{"compound": "(11-20) 180° domain wall in wurtzite CdS", "system": "armchair boundary between domains of opposite polarity", "method": "r²SCAN+rVV10", "Cd mean bond length (domain interior) [Å]": 2.534, "mean bond length of Cd at the wall [Å]": 2.538, "average bond distance around Cd in the transition state of domain-wall migration [Å]": 2.527}